With HSE06 on r2SCAN geometries, we obtain for orthorhombic Pmc2₁ MgZnO2 with Mo at 2.6×10²¹ cm⁻³ on 12.5% of Zn sites (long-range-ordered alloy, q = 0 dopant with periodic images, r2SCAN lattice of the undoped host, site point group m, no SOC) (remark: not checked against measurements) a theoretical bandgap of the undoped material of 3.845 eV.
Calculations on Zn-doped 4H-SiC (P6₃mc, 1.56% of Si sites substituted, 7.6×10²⁰ cm⁻³) (periodically repeated neutral dopants, h site coordinated by 4 C, r2SCAN lattice constants of the pristine host, site symmetry 3m, no SOC) with r2SCAN (remark: not checked against measurements) yield a theoretical bandgap of the undoped material of 2.605 eV.
With LAK on r2SCAN geometries, we obtain for GaAlAs2 (P-4m2) with Be on 12.5% of the Al sites (1.4×10²¹ cm⁻³) (ordered alloy, periodic array of neutral dopants, at the undoped r2SCAN lattice, no spin-orbit coupling) (remark: not checked against measurements) a theoretical bandgap of the undoped material of 1.808 eV.
With TASK on r2SCAN geometries, we obtain for α-Ga2O3 in space group R-3c with F on 1.04% of its O sites, N(F) = 6.5×10²⁰ cm⁻³ (periodic dopants in the neutral charge state, lattice vectors of the r2SCAN-relaxed undoped host, spin-orbit effects omitted) (remark: not checked against measurements) a theoretical bandgap of the undoped material of 4.573 eV.
Calculations on ZnS in the cubic F-43m structure with 1.56% of the S atoms replaced by I (4.0×10²⁰ cm⁻³) (periodic dopants in the neutral charge state, lattice vectors of the r2SCAN-relaxed undoped host, spin-orbit effects omitted) with r2SCAN (remark: not checked against measurements) yield a theoretical bandgap of the undoped material of 2.704 eV.
Calculations on InAlP2 (P-4m2) with C on 6.25% of the Al sites (6.8×10²⁰ cm⁻³) (ordered alloy, periodic array of neutral dopants, at the undoped r2SCAN lattice, site symmetry m, no spin-orbit coupling) with TASK on r2SCAN geometries (remark: not checked against measurements; the band edge that is followed isn't the host's outermost in this method) yield a theoretical bandgap of the undoped material of 2.574 eV.
Calculations on Ia-3 In2O3 with 9.5×10²⁰ Mo atoms/cm³ occupying 3.12% of the In positions (r2SCAN cell dimensions of the dopant-free crystal, periodic neutral dopants on 6-coordinate sites with O ligands, local point group -3, spin-orbit effects excluded) with r2SCAN (remark: not checked against measurements) yield a theoretical bandgap of the undoped material of 1.647 eV.
Calculations on orthorhombic Pmc2₁ MgZnO2 with Ge at 1.3×10²¹ cm⁻³ on 6.25% of Mg sites (ordered alloy, neutral dopants in a periodic supercell, undoped r2SCAN lattice parameters, without SOC) with r2SCAN (remark: not checked against measurements) yield a theoretical bandgap of the undoped material of 2.658 eV and a theoretical gap between occupied and unoccupied bands of the doped supercell at the sampled k-points of 1.640 eV.